First-principles data

| Compound | System | Theory | Length of the Si–N bond to the leaving group [Å] | Unsigned wavenumber of the imaginary mode [cm⁻¹] |
|---|---|---|---|---|
| third transition state in the aqueous cleavage of the Si-N bond of Si(NHSiH3)2(OH)-NHSiH3 (a cluster model of silicon nitride) by OH⁻ with N(CH3)4⁺ | 3 further explicit waters, etchant at 1 mol/L, its parts already together, associative path; at this point: Si-N breaks | B3LYP-D4/C-PCM | 2.549 | 130 |